Q: What does PBEsol on HSE06 geometries give for the B–B complex (BAl–BAl) in AlN (charge +1, spin 1/2, about C1 symmetry, nucleus: N with 1 B at 1.66 Å and 3 Al at 1.93 to 1.95 Å, 2.49 Å from the atom with the most spin)?
A: The isotropic ¹⁴N hfcc is 13.4 MHz, the ¹⁴N anisotropic hyperfine constant b (A∥ = a + 2b) is 5.61 MHz, the ¹⁴N NQCC is 1.55 MHz and the site spin magnetisation (Voronoi-cell integration) is 0.107 electrons.